Relaxed structures from a DFT study of interstitial He at the coherent twin boundary on (111) in GaP (F-43m); a rotation twin

They can include metastable forms, forms that only their symmetry keeps from distorting, and reference structures, such as a clean host or a free molecule. Many lattices were held, and may come from another functional. Learned potentials proposed many of the starting structures, and made any amorphous part.

A periodic cell with the fault and a point defect at one site (144 Ga, 1 He and 144 P atoms), relaxed in r2SCAN:
289
Lattice="11.5961 -6.695 0 0 13.3901 0 0 0 37.8991" pbc="T T T"
He 1.936 1.116 1.561
P 9.663 -3.349 2.354
P 3.907 -0.026 2.37
P 7.742 -0.005 2.355
P 5.802 3.346 2.357
P 9.66 3.339 2.355
P 1.936 3.392 2.371
P 0 6.701 2.355
P 3.869 6.702 2.354
P 7.724 6.69 2.355
P 11.558 6.671 2.372
P 1.935 10.038 2.355
P 5.807 10.035 2.356
Ga 9.671 -1.118 3.146
Ga 7.731 2.224 3.146
Ga 5.794 5.578 3.147
Ga -0.001 8.929 3.146
Ga 3.871 8.929 3.145
Ga 7.736 8.919 3.146
Ga 11.592 -4.46 3.152
Ga 5.826 -1.132 3.157
Ga 3.874 2.233 3.152
Ga 1.935 5.608 3.156
Ga 9.639 5.562 3.155
Ga 1.934 12.264 3.151
P 7.734 -4.466 5.513
P 5.806 -1.122 5.521
P 9.667 -1.118 5.513
P 0.001 2.231 5.517
P 3.869 2.23 5.518
P 7.733 2.228 5.513
P 1.934 5.583 5.52
P 5.799 5.577 5.514
P 9.66 5.573 5.52
P 0.002 8.925 5.513
P 3.868 8.926 5.513
P 1.935 12.271 5.516
Ga 3.869 -2.234 6.303
Ga 7.737 -2.236 6.307
Ga 1.935 1.114 6.302
Ga 5.802 1.112 6.304
Ga 9.666 1.114 6.302
Ga 0.003 4.463 6.305
Ga 3.867 4.462 6.304
Ga 7.728 4.459 6.306
Ga 1.936 7.813 6.306
Ga 5.8 7.809 6.302
Ga 9.665 7.808 6.303
Ga 0 11.156 6.303
P 7.734 -2.235 8.671
P 1.934 1.113 8.667
P 5.8 1.112 8.669
P 9.665 1.113 8.667
P 0.002 4.462 8.67
P 3.867 4.461 8.669
P 7.73 4.46 8.67
P 1.934 7.811 8.67
P 5.8 7.809 8.667
P 9.665 7.808 8.668
P 0.001 11.156 8.668
P 3.867 11.155 8.669
Ga 5.8 -3.35 9.462
Ga 9.666 -3.351 9.463
Ga 3.867 -0.003 9.461
Ga 7.733 -0.003 9.461
Ga 1.934 3.345 9.461
Ga 5.798 3.344 9.463
Ga 9.665 3.344 9.461
Ga 0.002 6.693 9.462
Ga 3.867 6.693 9.461
Ga 7.732 6.692 9.461
Ga 1.934 10.041 9.463
Ga 0.002 13.387 9.461
P 5.799 -3.349 11.84
P 9.665 -3.349 11.84
P 0 -0.001 11.84
P 3.866 -0.002 11.839
P 7.732 -0.002 11.84
P 1.934 3.346 11.839
P 5.798 3.346 11.841
P 9.664 3.346 11.839
P 0.001 6.694 11.841
P 3.866 6.694 11.839
P 7.731 6.693 11.839
P 1.934 10.042 11.84
Ga 3.866 -2.233 12.63
Ga 7.731 -2.234 12.63
Ga 1.933 1.114 12.629
Ga 5.799 1.113 12.629
Ga 9.664 1.114 12.63
Ga 0.001 4.462 12.63
Ga 3.866 4.462 12.63
Ga 7.731 4.462 12.63
Ga 1.933 7.81 12.63
Ga 5.799 7.809 12.63
Ga 9.664 7.809 12.63
Ga 0 11.157 12.63
P 9.663 -5.58 14.995
P 3.865 -2.233 14.995
P 7.73 -2.233 14.995
P 1.932 1.115 14.994
P 5.798 1.115 14.994
P 9.663 1.115 14.995
P 0 4.463 14.994
P 3.865 4.463 14.994
P 7.73 4.463 14.994
P 1.932 7.81 14.995
P 5.798 7.81 14.995
P 0 11.158 14.995
Ga 7.731 -4.465 15.782
Ga 5.798 -1.117 15.782
Ga 9.663 -1.117 15.782
Ga 0 2.231 15.782
Ga 3.864 2.231 15.782
Ga 7.73 2.231 15.782
Ga 1.932 5.578 15.782
Ga 5.797 5.578 15.782
Ga 9.662 5.578 15.783
Ga 0 8.926 15.783
Ga 3.864 8.926 15.782
Ga 1.932 12.273 15.782
P 7.73 -4.46 18.148
P 1.932 -1.113 18.149
P 5.798 -1.113 18.148
P 9.663 -1.113 18.148
P 0 2.235 18.148
P 3.865 2.235 18.148
P 7.73 2.235 18.148
P 1.932 5.582 18.148
P 5.798 5.582 18.148
P 9.663 5.582 18.148
P 0 8.93 18.149
P 3.865 8.93 18.148
Ga 5.798 -3.344 18.936
Ga 9.664 -3.345 18.936
Ga -0.001 0.003 18.936
Ga 3.865 0.003 18.936
Ga 7.731 0.004 18.936
Ga 1.933 3.351 18.936
Ga 5.797 3.351 18.936
Ga 9.663 3.35 18.936
Ga -0.001 6.698 18.937
Ga 3.865 6.698 18.936
Ga 7.731 6.699 18.936
Ga 1.933 10.046 18.936
P 11.595 -6.692 21.303
P 5.797 -3.344 21.303
P 9.662 -3.344 21.302
P 3.864 0.004 21.302
P 7.729 0.004 21.302
P 11.595 0.004 21.303
P 1.931 3.351 21.302
P 5.796 3.351 21.303
P 9.662 3.351 21.302
P 3.864 6.698 21.302
P 7.729 6.699 21.302
P 1.931 10.046 21.303
Ga 9.662 -5.576 22.091
Ga 3.864 -2.228 22.091
Ga 7.73 -2.228 22.091
Ga 11.595 -2.228 22.091
Ga 1.931 1.119 22.091
Ga 5.797 1.119 22.091
Ga 9.662 1.119 22.091
Ga 3.863 4.467 22.091
Ga 7.729 4.467 22.091
Ga 11.594 4.467 22.091
Ga 1.931 7.814 22.091
Ga 5.796 7.814 22.091
P 9.662 -5.576 24.458
P 3.864 -2.229 24.458
P 7.729 -2.228 24.457
P 11.595 -2.228 24.458
P 1.931 1.119 24.458
P 5.796 1.119 24.458
P 9.662 1.119 24.457
P 3.864 4.467 24.458
P 7.729 4.467 24.458
P 11.594 4.466 24.458
P 1.931 7.814 24.458
P 5.796 7.815 24.457
Ga 7.729 -4.46 25.246
Ga 11.594 -4.46 25.246
Ga 1.931 -1.113 25.246
Ga 5.797 -1.113 25.246
Ga 9.662 -1.112 25.246
Ga 3.864 2.235 25.246
Ga 7.729 2.235 25.246
Ga 11.594 2.235 25.246
Ga 1.931 5.582 25.246
Ga 5.796 5.583 25.245
Ga 9.661 5.582 25.246
Ga 3.864 8.93 25.246
P 7.729 -4.462 27.611
P 1.931 -1.115 27.611
P 5.797 -1.115 27.611
P 9.662 -1.114 27.611
P -0.001 2.233 27.611
P 3.865 2.233 27.612
P 7.73 2.233 27.611
P 11.594 2.232 27.611
P 1.931 5.58 27.612
P 5.797 5.581 27.611
P 9.662 5.58 27.611
P 3.865 8.927 27.611
Ga 11.595 -6.694 28.405
Ga 5.797 -3.346 28.406
Ga 9.661 -3.346 28.403
Ga 3.865 0.001 28.404
Ga 7.729 0.001 28.405
Ga 11.595 0.001 28.406
Ga 1.932 3.349 28.404
Ga 9.662 3.349 28.405
Ga 5.798 3.35 28.404
Ga 3.864 6.696 28.405
Ga 7.73 6.696 28.405
Ga 1.932 10.042 28.403
P 5.797 -3.344 30.785
P 9.66 -3.343 30.78
P -0.001 0.002 30.783
P 3.865 0.002 30.782
P 7.73 0.004 30.783
P 1.932 3.35 30.782
P 5.8 3.352 30.781
P 9.664 3.35 30.783
P -0.001 6.697 30.784
P 3.865 6.697 30.784
P 7.731 6.698 30.783
P 1.933 10.042 30.78
Ga 7.73 -4.46 31.574
Ga 11.592 -4.459 31.569
Ga 5.798 -1.112 31.575
Ga 9.663 -1.112 31.574
Ga 3.868 2.236 31.569
Ga 7.732 2.235 31.574
Ga 1.933 5.582 31.575
Ga 5.799 5.583 31.574
Ga 9.663 5.582 31.574
Ga 0.001 8.929 31.574
Ga 3.865 8.928 31.574
Ga 1.933 12.273 31.568
P 7.729 -4.462 33.94
P 11.591 -4.459 33.932
P 5.798 -1.114 33.94
P 9.662 -1.114 33.939
P 3.87 2.235 33.932
P 7.731 2.234 33.94
P 1.933 5.58 33.94
P 5.799 5.581 33.94
P 9.663 5.58 33.94
P 0 8.927 33.94
P 3.865 8.927 33.94
P 1.932 12.269 33.932
Ga 9.662 -5.578 34.727
Ga 3.866 -2.231 34.727
Ga 7.731 -2.23 34.73
Ga 1.933 1.117 34.694
Ga 5.799 1.118 34.728
Ga 9.663 1.118 34.729
Ga -0.001 4.466 34.728
Ga 3.866 4.465 34.727
Ga 7.731 4.465 34.73
Ga 1.933 7.812 34.729
Ga 5.798 7.812 34.73
Ga 0 11.158 34.727
P 1.933 1.114 37.045
P 7.733 -2.234 37.097
P 5.803 1.114 37.095
P 9.665 1.114 37.096
P -0.001 4.465 37.094
P 3.869 4.464 37.094
P 7.73 4.461 37.098
P 1.933 7.81 37.097
P 5.799 7.81 37.097
P 9.66 7.808 37.094
P -0.001 11.153 37.094
P 3.869 11.153 37.094
Ga 9.666 -3.35 37.885
Ga 5.801 -3.35 37.887
Ga 3.874 -0.007 37.878
Ga 7.734 -0.002 37.886
Ga 5.798 3.345 37.888
Ga 9.662 3.345 37.886
Ga 1.933 3.354 37.879
Ga 0.001 6.696 37.886
Ga 3.866 6.695 37.885
Ga 7.729 6.692 37.886
Ga 11.59 6.689 37.88
Ga 1.934 10.042 37.886
